Simulation summary

When C6Br4O6Ru2 [C2/m, monoclinic] (+3.6% shear, axes [100] and [010]) is calculated with GAM (remark: doubtful), the mean electron effective mass is 3.89 electron masses. When ScWB2 [Amm2, orthorhombic] (at the lattice parameters of TiWB2) is calculated with v2-sregTM, the density of states within about 0.2 eV of the Fermi level is 0.305 states/eV per atom. We ran PET-OMat-S (machine-learned potential) on LiLuNiPb [F-43m, cubic] and found that its bulk modulus is 78 GPa. We ran rSCAN on NiSi2 [Pnnm, orthorhombic] (remark: doubtful: it includes the strain energy of another functional's geometry) and found that its formation energy is -0.15 eV per atom. When NiSi2 (Fm-3m) is measured, the formation enthalpy is -87 kJ/mol. We ran MACE-MPA-0 (machine-learned potential) on NbRh5 [Cmmm, orthorhombic] ((010) in-plane biaxial strain of -2.4%) and found that its energy relative to the unstrained cell is 21.83 meV/atom and its mean in-plane stress, positive in tension is -10.32 GPa. When CoNiSi2 [P21] is calculated with DFT (r2SCAN), the volume is 10.8 Å³ per atom. When Nb6MoRu [Pmmm, orthorhombic] is calculated with optB88-vdW, the density of states within about 0.2 eV of the Fermi level is 0.699 states/eV per atom. When PbTi2SnO6 [Fm-3m, cubic] is calculated with mBJ, the hole mass (harmonic mean over directions) is 0.494 m_e. We ran HSE12s+SOC on MoAs [P63/mmc] and found that its density of states within about 0.4 eV of the Fermi level is 0.348 states/eV per atom. We ran HSE06+D3(BJ) on C10H4Cl5NO2S [P-1] (-2% uniaxial strain along [001]) and found that its lowest optical phonon at the zone centre (negative if imaginary) is 30.33 cm⁻¹. When Cu2InAlO4 [P2/m] (-1% biaxial strain in the (100) plane) is calculated with DFT (r2SCAN), the volume is 11.7 Å³ per atom. When Li2CaZrAs4 [P4mm, tetragonal] ((110) in-plane biaxial strain of +0.75%) is calculated with DFT (r2SCAN), the volume is 19.3 Å³ per atom. When Ca2Si3O8 [C2/m, monoclinic] is calculated with B3PW91, the calculated band gap is 6.62 eV. When Au4Cu3Li [I4/mmm, tetragonal] is calculated with hybrid DFT (HSE06), the volume is 14.8 Å³ per atom. We ran rMS-RPBEl on Pb2RuTaO6 [P4/mmm, tetragonal] and found that its formation energy is -1.41 eV per atom. We ran DFT (r2SCAN) on PtCu3 [Pm-3m] (+1.5% uniaxial strain along [110]) and found that its calculated band gap is 0.00 eV. In the lab, unstrained PtCu3 (ordered L1_2, Pm-3m) shows a band gap of 0 eV (metallic, no gap).